isolated slab with 8 metal-atom layers built from bulk ferroelectric Pca21 Hf<sub>0.5</sub>Zr<sub>0.5</sub>O<sub>2</sub> in the (110) orientation, polar c axis, alternating Hf/Zr planes, 1 × (O → NH) per 37 Å² surface cell on each side by HSE06 on r²SCAN+rVV10 geometries (remark: not checked against measurements; sensitive to the arrangement of H; the k-mesh can miss a band edge) -> ionisation energy (mean of both faces) 6.04 eV, electron affinity (mean of both faces) 1.26 eV, calculated band gap (counting any surface states) 4.78 eV
isolated slab with 6 metal-atom layers built from bulk P42/nmc HfO<sub>2</sub> in the (001) orientation, indexed with a = 3.6 Å, b = 3.6 Å, c = 5.2 Å, coverage of 2 HF per 25 Å² on each surface by r²SCAN+rVV10 (remark: the same calculation in HSE06 missed its lab check; it may have no barrier to the lower form; sensitive to the arrangement of H; only metastable; the k-mesh can miss a band edge) -> ionisation energy (from the bulk band edge, mean of both faces) 7.91 eV